{"compound": "AgCuAl4", "space_group": "R-3m", "system": "on the lattice of RuCuAl4", "method": "rMS-RPBEl", "N(E) within ~0.2 eV of E_F [states/eV per atom]": 0.269}
{"compound": "RuNiAl2", "space_group": "Fm-3m", "method": "r2SCAN", "electron-phonon coupling constant λ": 0.167, "electronic mean free path ℓ at 300 K [nm]": 27.30}